Calculated properties

Q: What does DFT-PBEsol give for TlSe-type InTlTe2 (remark: doubtful)?
A: The lattice thermal conductivity perpendicular to the c axis at 300 K is 0.284 W/m-K.
Experimentally, it has a thermal conductivity of 0.5 W/(m K) (TlSe type).

Task: estimate the DFT-PBEsol result for rhombohedral In3Sc5N8 (R-3m) (remark: doubtful).
Answer: lattice thermal conductivity perpendicular to the c axis at 300 K 11.33 W/m-K